Calculated properties

crystal, case, method, mean bismuth–amine nitrogen bond length [angstrom], mean Bi–O(hydroxido) bond length [angstrom], mean Bi–O(H2O) bond length [angstrom], number of hydrogen bonds donated to outer-sphere water molecules, number of H-bonds accepted by the solute from the outer waters
aqueous [Bi(C2H8N2)(OH)(H2O)4]²⁺, "pentagonal bipyramidal, singlet, ligand bound by 2 amine N; ligand, in any protonation state: ethylenediamine", B3LYP-D4/C-PCM with 12 explicit outer waters, 2.444, 2.197, 2.695, 11, 5